Calculations on the Si_Ga defect (4-fold site) in Ca2TaIr4Ga3 in C222 (substitution level 1/9) with vdW-DF2 yield a near-Fermi-level density of states (DOS, window half-width ≈ 0.4 eV) of 0.552 states/eV per atom.
Calculations on half-Heusler ZrRuSb with TM yield a near-Fermi-level density of states (DOS, window half-width ≈ 0.2 eV) of 1.381 states/eV per atom and a Fermi-surface average of vF of 2.736 10⁵ m/s.
Calculations on the (110) surface of YNpSb2 in P4/mmm (6.1 Å film) with r2SCAN yield a surface energy σ of 0.62 J m⁻².
With r2SCAN+rVV10, we obtain for the Pt_Cu defect in Co9AgCu2 in C2/m (substitution level 1/8) (remark: doubtful: it includes the strain energy of another functional's geometry) a substitution energy E_sub of -0.66 eV.
With HSE06, we obtain for the TbZn3(001) surface in Pnma (t_film = 4.9 Å) a calculated energy band gap of 0.00 eV.
With r2SCAN, we obtain for Hf4AuSnN2 in P-6m2 an E_form of -1.15 eV/atom.
Calculations on the Sn_Sb defect in Li3SbS4 in I-42m (substitution level 1/8) with MACE-MPA-0 (machine-learned potential) yield a substitution energy E_sub of -0.31 eV.
Calculations on the neutral v_Se defect (site 5 of 5) in MgZn6Se5Te2 in R3m (42-atom host supercell) with r2SCAN yield a calculated largest energy gap near the Fermi level of 0.668 eV and a calculated E_gap (HOMO-LUMO) of 0.668 eV.
With r2SCAN, we obtain for the CaMg5P4(11-20) surface in P-3m1 (t_film = 8.4 Å) a surface energy σ of 0.98 J m⁻².
With PBEsol, we obtain for the Cl_Se defect in CsCrSe2 in R-3m (substitution level 1/14) a total magnetic moment per cell of 22 μ_B and a max. atomic spin moment ms of 3.179 μ_B.
With HSE06, we obtain for BaGa2O4 in Ama2 a calculated largest energy gap near the Fermi level of 4.783 eV and a calculated E_gap (HOMO-LUMO) of 4.783 eV.
With LDA, we obtain for Se substituting for N (5-fold site) in Ta4N5 in I4/m (1 in 20) (remark: doubtful: it includes the strain energy of another functional's geometry) a substitution energy E_sub of 5.19 eV.
With r2SCAN+D3(BJ)-ATM, we obtain for the KLuO2(11-20) surface in P6_3/mmc (t_film = 6.7 Å) a calculated energy band gap of 2.44 eV.
With PBEsol+DMFT, we obtain for Mn2Rh2CoIrSi2 in P-4m2 a largest long-lived d-shell local moment in the paramagnetic state of 3.701 μ_B and a max. instantaneous d moment of 3.833 μ_B.
Calculations on the (10-10) surface of MgTiN2 in R-3m (3.5 Å film) with LDA yield an ionization potential of 4.31 eV.
With r2SCAN, we obtain for PuPb2 in I41/amd a near-Fermi-level density of states (DOS, window half-width ≈ 0.4 eV) of 1.236 states/eV per atom, an electron spin polarization in an energy window around EF of 58.82 % and a max. atomic spin moment ms of 5.253 μ_B.